wurtzite gallium nitride, substitutional B on the Ga site next to substitutional B on the Ga site, C1 geometry, q = +1
functional: DFT (r2SCAN)
remark: further local modes may be missing
mean distance from B to 3 N neighbours (for the defect's B with the shorter distance to its nearest N): 1.525 Å
mean distance from B to 3 N neighbours (for the defect's B with the longer distance to its nearest N): 1.630 Å
net spin moment: 1 μB

w-aluminum nitride, substitutional O on the N site next to substitutional B on the Al site, charge state -1, C1 symmetry, close to Cs
functional: DFT (r2SCAN)
mean distance from B to 3 N neighbours (for the defect's B): 1.677 Å
mean distance from O to 3 Al neighbours (for the defect's O): 1.824 Å
net spin moment: 0 μB